DFT results

Task: estimate the optB88-vdW//rev-vdW-DF2 result for the reaction Ru(C2H5)Cp(CO)* → Ru(C2H5)(Cp)* + CO* on Ru(10-11) (remark: the same calculation in rev-vdW-DF2 missed its lab check; a bond is so stretched that an adsorbate may be little more than its pieces; the barrier may be far too high, as the path may not begin at the reactant's lowest pose; the path may not begin at the reactant's pose).
Answer: Ea from the adsorbed reactant 0.74 eV

Q: What does rev-vdW-DF2 give for the reaction AlHCl* → AlCl* + H* on Mo(110) (remark: this method missed its lab check)?
A: The Ea from the adsorbed reactant is 0.18 eV.

Q: What does r²SCAN+rVV10//rev-vdW-DF2 give for breakdown of RhO(CH2CHCH2) already adsorbed on rhodium (111) into RhO* and CH2CHCH2* (remark: the same calculation in rev-vdW-DF2 missed its lab check; the slab's lower magnetic state isn't used)?
A: The Ea from the adsorbed reactant is 0.68 eV.

Task: estimate the RPBE//rev-vdW-DF2 result for breakdown of CHOH already adsorbed on platinum (111) into CH* and OH*.
Answer: Ea from the adsorbed reactant 1.22 eV